Relaxed structures from a DFT study of SiH3N(CH3)2 adsorbed on Ru/Si-terminated CsCl-type RuSi(110) precovered with 6.2 CO per nm²

They can include metastable forms and reference structures, such as a clean host or a free molecule. Learned potentials proposed many of the starting structures, and made any amorphous part.

A slab (C8H9NO6Ru32Si33), relaxed in rev-vdW-DF2 with the first 32 atoms held:
89
Lattice="10.1525 0 0 -3.3842 9.5719 0 0 0 25" pbc="T T F"
Ru 0.846 1.196 6
Si 3.384 1.196 6
Ru 5.922 1.196 6
Si 8.46 1.196 6
Si 0 3.59 6
Ru 2.538 3.59 6
Si 5.076 3.59 6
Ru 7.614 3.59 6
Ru -0.846 5.982 6
Si 1.692 5.982 6
Ru 4.23 5.982 6
Si 6.768 5.982 6
Si -1.692 8.375 6
Ru 0.846 8.375 6
Si 3.384 8.375 6
Ru 5.922 8.375 6
Si 0 0 8.072
Ru 2.538 0 8.072
Si 5.076 0 8.072
Ru 7.614 0 8.072
Ru -0.846 2.393 8.072
Si 1.692 2.393 8.072
Ru 4.23 2.393 8.072
Si 6.768 2.393 8.072
Si -1.692 4.786 8.072
Ru 0.846 4.786 8.072
Si 3.384 4.786 8.072
Ru 5.922 4.786 8.072
Ru -2.538 7.179 8.072
Si 0 7.179 8.072
Ru 2.538 7.179 8.072
Si 5.076 7.179 8.072
Si 3.388 1.202 10.145
Si 8.469 1.201 10.144
Si 1.685 5.967 10.142
Si 6.759 5.993 10.139
Si -1.69 8.382 10.143
Si 3.385 8.371 10.14
Ru 0.873 1.181 10.169
Ru 5.917 1.207 10.169
Si 0.002 3.575 10.15
Ru 2.53 3.586 10.174
Si 5.075 3.593 10.152
Ru 7.617 3.594 10.159
Ru -0.868 5.996 10.161
Ru 4.235 5.973 10.179
Ru 0.862 8.359 10.166
Ru 5.909 8.389 10.172
Si 0.017 0.028 12.209
Si 6.809 2.421 12.186
Si 3.339 4.756 12.202
Si 8.417 4.823 12.174
Si -0.011 7.15 12.185
Si 5.06 7.202 12.182
Si 1.714 9.551 12.158
Ru 7.566 0.024 12.323
Ru -0.798 2.356 12.257
Si 1.725 2.359 12.292
Ru 4.217 2.434 12.309
Ru 0.755 4.782 12.275
Ru 5.967 4.779 12.313
Ru 2.551 7.115 12.326
Ru 7.572 7.242 12.316
Ru -0.77 9.551 12.313
H 9.07 2.285 13.941
H 0.977 4.945 13.953
C 7.647 0.032 14.215
C 4.578 2.221 14.162
C 5.674 4.949 14.183
C 2.413 7.138 14.216
C 7.593 7.222 14.215
C -0.586 9.43 14.198
Si -0.071 3.618 14.276
H -1.091 4.34 15.113
O 4.844 2.081 15.279
N 1.089 2.775 15.284
O 5.464 5.062 15.315
O -0.404 9.32 15.335
O 7.691 0.05 15.371
H 0.022 0.951 15.444
H 2.512 4.34 15.425
O 2.315 7.123 15.369
O 7.586 7.234 15.371
C 0.542 1.675 16.088
C 2.002 3.611 16.071
H 2.768 2.976 16.54
H 1.36 1.152 16.6
H -0.175 2.027 16.856
H 1.482 4.171 16.873

A slab (C8H9NO6Ru32Si33), relaxed in rev-vdW-DF2 with the first 32 atoms held:
89
Lattice="10.1525 0 0 -3.3842 9.5719 0 0 0 25" pbc="T T F"
Ru 0.846 1.196 6
Si 3.384 1.196 6
Ru 5.922 1.196 6
Si 8.46 1.196 6
Si 0 3.59 6
Ru 2.538 3.59 6
Si 5.076 3.59 6
Ru 7.614 3.59 6
Ru -0.846 5.982 6
Si 1.692 5.982 6
Ru 4.23 5.982 6
Si 6.768 5.982 6
Si -1.692 8.375 6
Ru 0.846 8.375 6
Si 3.384 8.375 6
Ru 5.922 8.375 6
Si 0 0 8.072
Ru 2.538 0 8.072
Si 5.076 0 8.072
Ru 7.614 0 8.072
Ru -0.846 2.393 8.072
Si 1.692 2.393 8.072
Ru 4.23 2.393 8.072
Si 6.768 2.393 8.072
Si -1.692 4.786 8.072
Ru 0.846 4.786 8.072
Si 3.384 4.786 8.072
Ru 5.922 4.786 8.072
Ru -2.538 7.179 8.072
Si 0 7.179 8.072
Ru 2.538 7.179 8.072
Si 5.076 7.179 8.072
Ru 0.88 1.141 10.127
Si 8.486 1.21 10.132
Ru 2.531 3.615 10.121
Si 1.69 5.972 10.133
Si 6.751 5.984 10.128
Si -1.695 8.377 10.129
Si 3.388 8.378 10.134
Si 3.353 1.228 10.165
Ru 5.894 1.225 10.178
Si 0.042 3.557 10.18
Si 5.056 3.582 10.155
Ru 7.638 3.587 10.168
Ru -0.876 6.002 10.16
Ru 4.249 5.965 10.183
Ru 0.86 8.362 10.182
Ru 5.89 8.387 10.17
Si 1.735 9.554 12.142
Si 0.048 0.036 12.177
Si 6.85 2.422 12.17
Si 3.283 4.732 12.166
Si 8.4 4.857 12.158
Si -0.021 7.139 12.173
Si 5.053 7.196 12.171
Ru 7.584 0.094 12.318
Ru -0.658 2.353 12.252
Ru 4.088 2.421 12.33
Ru 5.959 4.704 12.317
Ru 0.734 4.875 12.303
Ru 2.609 7.139 12.328
Ru 7.506 7.234 12.321
Ru -0.761 9.491 12.373
Si 1.724 2.143 12.958
H 8.927 2.463 13.879
H 1.061 4.986 13.958
C 4.709 2.126 14.093
C 7.734 0.028 14.202
Si -0.064 3.673 14.19
C 5.618 4.915 14.169
C 2.502 7.114 14.217
C 7.564 7.206 14.212
C -0.382 9.204 14.198
N 1.276 2.59 14.886
H 0.124 0.801 15.051
H 2.758 4.107 15.123
O 5.113 1.93 15.164
O 5.391 5.031 15.3
O -0.098 9.015 15.307
O 7.822 0.013 15.358
H -0.805 4.207 15.373
O 2.451 7.04 15.373
O 7.576 7.214 15.371
C 0.722 1.462 15.688
C 2.245 3.347 15.723
H 1.54 0.889 16.14
H 2.988 2.663 16.149
H 0.075 1.857 16.488
H 1.706 3.847 16.545

A slab (C8H9NO6Ru32Si33), relaxed in rev-vdW-DF2 with the first 32 atoms held:
89
Lattice="10.1525 0 0 -3.3842 9.5719 0 0 0 25" pbc="T T F"
Ru 0.846 1.196 6
Si 3.384 1.196 6
Ru 5.922 1.196 6
Si 8.46 1.196 6
Si 0 3.59 6
Ru 2.538 3.59 6
Si 5.076 3.59 6
Ru 7.614 3.59 6
Ru -0.846 5.982 6
Si 1.692 5.982 6
Ru 4.23 5.982 6
Si 6.768 5.982 6
Si -1.692 8.375 6
Ru 0.846 8.375 6
Si 3.384 8.375 6
Ru 5.922 8.375 6
Si 0 0 8.072
Ru 2.538 0 8.072
Si 5.076 0 8.072
Ru 7.614 0 8.072
Ru -0.846 2.393 8.072
Si 1.692 2.393 8.072
Ru 4.23 2.393 8.072
Si 6.768 2.393 8.072
Si -1.692 4.786 8.072
Ru 0.846 4.786 8.072
Si 3.384 4.786 8.072
Ru 5.922 4.786 8.072
Ru -2.538 7.179 8.072
Si 0 7.179 8.072
Ru 2.538 7.179 8.072
Si 5.076 7.179 8.072
Si 3.372 1.177 10.142
Si 8.466 1.209 10.137
Si 0.012 3.612 10.135
Si 5.076 3.567 10.134
Si 1.699 6.008 10.146
Si 6.762 5.965 10.146
Si -1.704 8.359 10.142
Si 3.383 8.381 10.143
Ru 0.838 1.205 10.167
Ru 5.925 1.188 10.173
Ru 2.549 3.581 10.161
Ru 7.619 3.59 10.177
Ru -0.849 5.987 10.174
Ru 4.236 5.969 10.159
Ru 0.825 8.38 10.169
Ru 5.917 8.37 10.168
Si 10.129 0.022 12.156
Si 1.703 2.428 12.187
Si 6.787 2.377 12.178
Si 3.425 4.744 12.174
Si -1.651 4.815 12.206
Si 5.043 7.151 12.18
Si 1.673 9.538 12.199
Ru 7.666 0.048 12.325
Ru 4.198 2.3 12.315
Ru -0.794 2.484 12.325
Ru 5.874 4.714 12.315
Ru 0.933 4.866 12.275
Ru 7.557 7.108 12.31
Si -0.043 7.196 12.29
Ru 2.564 7.24 12.257
Ru -0.928 9.517 12.31
H 2.743 7.364 13.948
H 0.795 4.612 13.952
C 2.24 0.121 14.187
C 4.29 2.246 14.21
C -0.724 2.474 14.218
C 6.092 4.613 14.199
C 7.25 7.317 14.172
C 4.232 9.553 14.217
Si 1.785 5.987 14.275
H 2.816 5.278 15.111
O 2.047 0.252 15.32
O 6.257 4.529 15.341
N 0.609 6.807 15.282
O 6.999 7.46 15.293
O 4.356 2.178 15.363
O -0.66 2.492 15.374
H -0.82 5.244 15.371
O 4.198 9.505 15.373
H 1.679 8.624 15.492
C -0.314 5.954 16.04
C 1.135 7.897 16.112
H -1.081 6.58 16.518
H 0.303 8.421 16.602
H 0.198 5.373 16.832
H 1.825 7.535 16.899

A slab (C8H9NO6Ru32Si33), relaxed in rev-vdW-DF2 with the first 32 atoms held:
89
Lattice="10.1525 0 0 -3.3842 9.5719 0 0 0 25" pbc="T T F"
Ru 0.846 1.196 6
Si 3.384 1.196 6
Ru 5.922 1.196 6
Si 8.46 1.196 6
Si 0 3.59 6
Ru 2.538 3.59 6
Si 5.076 3.59 6
Ru 7.614 3.59 6
Ru -0.846 5.982 6
Si 1.692 5.982 6
Ru 4.23 5.982 6
Si 6.768 5.982 6
Si -1.692 8.375 6
Ru 0.846 8.375 6
Si 3.384 8.375 6
Ru 5.922 8.375 6
Si 0 0 8.072
Ru 2.538 0 8.072
Si 5.076 0 8.072
Ru 7.614 0 8.072
Ru -0.846 2.393 8.072
Si 1.692 2.393 8.072
Ru 4.23 2.393 8.072
Si 6.768 2.393 8.072
Si -1.692 4.786 8.072
Ru 0.846 4.786 8.072
Si 3.384 4.786 8.072
Ru 5.922 4.786 8.072
Ru -2.538 7.179 8.072
Si 0 7.179 8.072
Ru 2.538 7.179 8.072
Si 5.076 7.179 8.072
Si 3.382 1.199 10.145
Si 8.464 1.201 10.14
Si 0.011 3.599 10.142
Si 5.092 3.58 10.131
Si -1.703 8.384 10.146
Ru 0.816 1.228 10.174
Ru 5.958 1.179 10.167
Ru 2.572 3.565 10.164
Ru 7.601 3.611 10.177
Ru -0.818 5.973 10.172
Si 1.696 5.993 10.179
Ru 4.225 5.988 10.153
Si 6.769 5.987 10.152
Ru 0.804 8.415 10.154
Si 3.377 8.368 10.159
Ru 5.938 8.363 10.182
Si 3.445 4.726 12.147
Si -0.006 0.034 12.194
Si 1.69 2.418 12.224
Si 6.792 2.364 12.192
Si -1.666 4.811 12.189
Si -0.023 7.225 12.18
Si 5.004 7.151 12.203
Ru 2.444 7.258 12.227
Si 1.703 9.563 12.201
Ru 2.442 0.072 12.318
Ru 4.327 2.32 12.308
Ru 9.265 2.497 12.329
Ru 1.006 4.78 12.312
Ru 5.858 4.835 12.312
Ru -2.47 7.128 12.307
Ru 4.318 9.534 12.338
H 0.213 5.128 13.71
H 2.545 7.183 13.956
C 7.28 7.388 14.146
C 4.185 2.422 14.199
C -0.691 2.458 14.218
C 6.195 4.635 14.172
C -0.734 9.47 14.196
C 4.112 9.535 14.223
Si 2.011 5.602 14.334
H 3.345 5.105 14.797
H -0.805 5.715 15.169
O 6.424 4.517 15.3
O 7.009 7.558 15.258
O -0.612 9.351 15.34
O -0.557 2.471 15.366
O 4.118 2.467 15.352
O 3.978 9.508 15.372
N 1.201 5.832 15.831
C -0.226 5.974 16.066
H -0.491 7.005 16.355
H 3.062 5.969 16.832
H -0.545 5.294 16.876
C 1.995 6.148 17.018
H 1.867 7.205 17.313
H 1.678 5.513 17.862

A slab (C8H9NO6Ru32Si33), relaxed in rev-vdW-DF2 with the first 32 atoms held:
89
Lattice="10.1525 0 0 -3.3842 9.5719 0 0 0 25" pbc="T T F"
Ru 0.846 1.196 6
Si 3.384 1.196 6
Ru 5.922 1.196 6
Si 8.46 1.196 6
Si 0 3.59 6
Ru 2.538 3.59 6
Si 5.076 3.59 6
Ru 7.614 3.59 6
Ru -0.846 5.982 6
Si 1.692 5.982 6
Ru 4.23 5.982 6
Si 6.768 5.982 6
Si -1.692 8.375 6
Ru 0.846 8.375 6
Si 3.384 8.375 6
Ru 5.922 8.375 6
Si 0 0 8.072
Ru 2.538 0 8.072
Si 5.076 0 8.072
Ru 7.614 0 8.072
Ru -0.846 2.393 8.072
Si 1.692 2.393 8.072
Ru 4.23 2.393 8.072
Si 6.768 2.393 8.072
Si -1.692 4.786 8.072
Ru 0.846 4.786 8.072
Si 3.384 4.786 8.072
Ru 5.922 4.786 8.072
Ru -2.538 7.179 8.072
Si 0 7.179 8.072
Ru 2.538 7.179 8.072
Si 5.076 7.179 8.072
Ru 0.931 1.147 10.136
Si 3.414 1.21 10.146
Ru 5.983 1.163 10.13
Si 8.48 1.225 10.149
Ru 2.452 3.638 10.131
Si 5.064 3.564 10.145
Ru 7.56 3.624 10.136
Si -0.031 3.575 10.151
Ru -0.871 5.994 10.178
Si 1.677 5.983 10.164
Ru 4.232 5.97 10.165
Si 6.762 5.981 10.159
Si -1.68 8.374 10.162
Ru 0.868 8.366 10.18
Si 3.393 8.376 10.162
Ru 5.921 8.385 10.171
Ru -0.806 2.369 12.084
Ru 4.192 2.421 12.067
Si 0.041 0.045 12.208
Si 5.105 0.058 12.22
Si 1.695 2.385 12.242
Si 3.355 4.752 12.196
Si -0.016 7.172 12.213
Si 5.071 7.162 12.18
Ru 7.588 0.036 12.32
Si 6.77 2.385 12.269
Ru 5.95 4.735 12.328
Si 8.44 4.749 12.253
Ru 0.766 4.824 12.332
Ru 2.592 7.139 12.321
Ru 7.557 7.219 12.334
Ru -0.758 9.541 12.346
C 2.628 0.201 14.23
C 1.006 4.589 14.198
C 5.546 4.793 14.18
C -2.542 7.197 14.228
C 2.381 7.292 14.202
C 4.546 9.395 14.17
O 1.203 4.46 15.329
O 5.258 4.831 15.299
O 2.232 7.4 15.343
O 4.764 9.191 15.287
O 2.65 0.362 15.374
H 8.364 4.298 15.357
O -2.515 7.204 15.383
H -0.463 2.003 15.518
H 6.02 1.707 15.755
C 8.29 4.192 16.466
C -0.678 2.08 16.61
H 7.39 4.726 16.797
N 8.246 2.804 16.877
H -0.981 4.696 16.897
H 9.424 1.063 17.018
Si 6.71 2.016 17.062
H 0.178 2.603 17.07
H 6.934 0.735 17.785
H 5.82 2.941 17.818

A slab (C8H9NO6Ru32Si33), relaxed in rev-vdW-DF2 with the first 32 atoms held:
89
Lattice="10.1525 0 0 -3.3842 9.5719 0 0 0 27.5" pbc="T T F"
Ru 0.846 1.196 6
Si 3.384 1.196 6
Ru 5.922 1.196 6
Si 8.46 1.196 6
Si 0 3.59 6
Ru 2.538 3.59 6
Si 5.076 3.59 6
Ru 7.614 3.59 6
Ru -0.846 5.982 6
Si 1.692 5.982 6
Ru 4.23 5.982 6
Si 6.768 5.982 6
Si -1.692 8.375 6
Ru 0.846 8.375 6
Si 3.384 8.375 6
Ru 5.922 8.375 6
Si 0 0 8.072
Ru 2.538 0 8.072
Si 5.076 0 8.072
Ru 7.614 0 8.072
Ru -0.846 2.393 8.072
Si 1.692 2.393 8.072
Ru 4.23 2.393 8.072
Si 6.768 2.393 8.072
Si -1.692 4.786 8.072
Ru 0.846 4.786 8.072
Si 3.384 4.786 8.072
Ru 5.922 4.786 8.072
Ru -2.538 7.179 8.072
Si 0 7.179 8.072
Ru 2.538 7.179 8.072
Si 5.076 7.179 8.072
Ru 2.608 3.54 10.142
Si 0.021 3.611 10.148
Ru -0.843 5.981 10.079
Si 1.68 5.958 10.147
Si 6.78 6.009 10.146
Si -1.713 8.355 10.147
Ru 5.86 8.419 10.138
Ru 0.842 1.2 10.177
Si 3.386 1.185 10.161
Ru 5.926 1.193 10.181
Si 8.459 1.206 10.159
Si 5.087 3.59 10.16
Ru 7.615 3.597 10.174
Ru 4.228 5.983 10.177
Ru 0.839 8.372 10.174
Si 3.375 8.374 10.161
Ru 0.866 4.778 12.085
Ru 7.613 7.177 12.086
Si 1.708 2.42 12.224
Si 6.781 2.412 12.204
Si -1.655 4.835 12.214
Si 3.369 4.758 12.223
Si -0.029 7.137 12.227
Si 5.096 7.202 12.224
Si 1.675 9.548 12.211
Si 6.748 9.549 12.221
Ru 7.614 0.003 12.342
Ru -0.842 2.425 12.332
Ru 4.26 2.365 12.344
Ru 5.921 4.816 12.333
Ru 2.515 7.17 12.328
Ru -0.88 9.558 12.33
C 7.536 0.061 14.241
C 4.267 2.348 14.244
C -0.713 2.57 14.214
C 6.068 4.94 14.216
C 2.526 6.954 14.208
C -1.042 9.429 14.21
O 7.478 0.104 15.393
O 4.275 2.328 15.398
O -0.621 2.682 15.361
O 6.164 5.037 15.364
O 2.543 6.799 15.353
O -1.178 9.344 15.355
H -0.655 6.381 15.644
H -1.516 5.219 16.696
C -0.665 5.914 16.655
H 0.264 5.324 16.753
H 0.624 8.322 16.93
H 6.945 8.048 17.516
N -0.757 6.899 17.713
C 0.414 7.745 17.851
H 1.308 7.134 18.067
Si -2.287 7.289 18.429
H 0.276 8.459 18.674
H 7.179 6.015 18.79
H -2.012 8.126 19.629

A slab (C8H9NO6Ru32Si33), relaxed in rev-vdW-DF2 with the first 32 atoms held:
89
Lattice="10.1525 0 0 -3.3842 9.5719 0 0 0 27.5" pbc="T T F"
Ru 0.846 1.196 6
Si 3.384 1.196 6
Ru 5.922 1.196 6
Si 8.46 1.196 6
Si 0 3.59 6
Ru 2.538 3.59 6
Si 5.076 3.59 6
Ru 7.614 3.59 6
Ru -0.846 5.982 6
Si 1.692 5.982 6
Ru 4.23 5.982 6
Si 6.768 5.982 6
Si -1.692 8.375 6
Ru 0.846 8.375 6
Si 3.384 8.375 6
Ru 5.922 8.375 6
Si 0 0 8.072
Ru 2.538 0 8.072
Si 5.076 0 8.072
Ru 7.614 0 8.072
Ru -0.846 2.393 8.072
Si 1.692 2.393 8.072
Ru 4.23 2.393 8.072
Si 6.768 2.393 8.072
Si -1.692 4.786 8.072
Ru 0.846 4.786 8.072
Si 3.384 4.786 8.072
Ru 5.922 4.786 8.072
Ru -2.538 7.179 8.072
Si 0 7.179 8.072
Ru 2.538 7.179 8.072
Si 5.076 7.179 8.072
Ru 5.995 1.146 10.141
Si 3.402 1.217 10.145
Si 0.012 3.617 10.147
Ru 2.542 3.587 10.079
Si 5.063 3.565 10.147
Ru -0.904 6.024 10.137
Si 1.67 5.962 10.147
Ru 0.844 1.206 10.174
Si 8.471 1.197 10.161
Ru 7.607 3.594 10.176
Ru 4.221 5.981 10.173
Si 6.759 5.98 10.16
Si -1.692 8.385 10.161
Ru 0.842 8.38 10.174
Si 3.388 8.364 10.161
Ru 5.932 8.37 10.18
Ru 4.251 2.375 12.083
Ru 0.854 4.78 12.091
Si 0.015 0.022 12.21
Si 5.097 0.027 12.219
Si 1.719 2.434 12.222
Si 6.746 2.368 12.221
Si 3.354 4.74 12.219
Si -1.674 4.81 12.222
Si -0.013 7.154 12.227
Si 5.064 7.16 12.205
Ru 2.53 0.033 12.328
Ru -0.86 2.43 12.33
Ru 5.886 4.785 12.331
Ru -2.526 7.173 12.341
Ru 2.497 7.18 12.328
Ru 4.274 9.54 12.339
C 2.734 0.1 14.208
C -0.804 2.556 14.215
C 5.854 4.605 14.215
C 2.453 7.034 14.215
C 7.527 7.247 14.237
C 4.249 9.551 14.239
H 2.065 3.967 15.291
O 2.872 0.141 15.355
O -0.806 2.649 15.367
O 5.833 4.487 15.365
O 2.413 6.957 15.367
O 7.466 7.297 15.388
O 4.232 9.557 15.394
H 3.418 3.254 16.22
C 2.352 3.519 16.267
H 1.766 2.585 16.378
H 0.43 5.378 16.445
N 2.105 4.462 17.336
C 0.73 4.923 17.408
H 0.018 4.101 17.62
H 0.622 5.687 18.19
H 4.542 4.377 18.26
Si 3.14 4.544 18.729
H 2.918 5.868 19.376
H 2.861 3.478 19.749

A slab (C6O6Ru32Si32), relaxed in rev-vdW-DF2 with the first 32 atoms held:
76
Lattice="10.1525 0 0 -3.3842 9.5719 0 0 0 25" pbc="T T F"
Ru 0.846 1.196 6
Si 3.384 1.196 6
Ru 5.922 1.196 6
Si 8.46 1.196 6
Si 0 3.59 6
Ru 2.538 3.59 6
Si 5.076 3.59 6
Ru 7.614 3.59 6
Ru -0.846 5.982 6
Si 1.692 5.982 6
Ru 4.23 5.982 6
Si 6.768 5.982 6
Si -1.692 8.375 6
Ru 0.846 8.375 6
Si 3.384 8.375 6
Ru 5.922 8.375 6
Si 0 0 8.072
Ru 2.538 0 8.072
Si 5.076 0 8.072
Ru 7.614 0 8.072
Ru -0.846 2.393 8.072
Si 1.692 2.393 8.072
Ru 4.23 2.393 8.072
Si 6.768 2.393 8.072
Si -1.692 4.786 8.072
Ru 0.846 4.786 8.072
Si 3.384 4.786 8.072
Ru 5.922 4.786 8.072
Ru -2.538 7.179 8.072
Si 0 7.179 8.072
Ru 2.538 7.179 8.072
Si 5.076 7.179 8.072
Ru 0.893 1.163 10.118
Ru 2.613 3.538 10.135
Si 0 3.589 10.133
Ru 7.539 3.64 10.135
Ru -0.894 6.015 10.117
Si 3.39 1.19 10.167
Ru 5.953 1.178 10.167
Si 8.486 1.226 10.159
Si 5.076 3.589 10.157
Si 1.666 5.952 10.159
Ru 4.199 6 10.167
Si 6.762 5.988 10.167
Si -1.693 8.375 10.159
Ru 0.85 8.372 10.175
Si 3.384 8.375 10.163
Ru 5.918 8.378 10.174
Ru -0.856 2.449 12.074
Ru 0.856 4.729 12.074
Si 5.115 0.001 12.198
Si 0.014 0.085 12.198
Si 6.811 2.403 12.2
Si 3.34 4.775 12.199
Si -0.014 7.092 12.197
Si 5.038 7.177 12.198
Ru 2.496 0.025 12.303
Ru 4.295 2.341 12.315
Si 1.64 2.392 12.313
Si -1.641 4.785 12.314
Ru 5.854 4.833 12.316
Ru -2.498 7.15 12.303
Ru 2.473 7.195 12.347
Ru 4.295 9.555 12.348
C 7.667 0.152 14.236
C 4.126 2.439 14.21
C 6.012 4.733 14.211
C 2.489 7.023 14.235
C 7.372 7.371 14.178
C -0.603 9.367 14.176
O 7.183 7.522 15.306
O -0.411 9.207 15.302
O 7.667 0.258 15.385
O 4.005 2.501 15.356
O 6.123 4.666 15.357
O 2.493 6.915 15.384
